Simulation summary

Ni2InSn (Pmm2), neutral Sn vacancy (site 3 of 3), 24-atom cell, from the pure elements | HSE06 (remark: doubtful: it includes the strain energy of another functional's geometry) | formation energy 1.93 eV
Ga7As5Sb2 (Imm2), V_As[0] (site 1 of 3), 28-atom supercell, referenced to the pure elements | PBEsol | formation energy 2.78 eV
BaCuSb (P63/mmc), Sn substituting for Sb, 1 in 8 | PBEsol+D3(BJ) (remark: doubtful) | net spin moment of the cell 0.307 μB | largest spin moment on one atom 0.064 μB
intermetallic V2W (P63/mmc) | PBEsol | lowest optical phonon at the zone centre (negative if imaginary) 98.39 cm⁻¹
1T-TiS2 (P-3m1), Pd_Ti, 1-in-9 replacement | LDA (remark: doubtful: it includes the strain energy of another functional's geometry) | substitution energy 3.98 eV
intermetallic Zr4Mn (110) (I4/m), d_slab = 11.0 Å | r2SCAN | surface energy 1.51 J/m2
palladium zinc selenide (Pd8Zn2Se) (P4/mmm) | PBEsol | density of states within about 0.4 eV of the Fermi level 0.660 states/eV per atom
akimotoite (MgSiO3) (R-3), Fe_Si, 7.14% Fe doping | HSE06 (remark: doubtful: the result may owe much to the strain of another method's geometry) | calculated widest gap near the Fermi level 3.440 eV | calculated gap between filled and empty levels 3.440 eV [experiment: undoped MgSiO3 (enstatite, Pbca): band gap = 8.8 eV (300 K, normal-incidence specular reflectance)]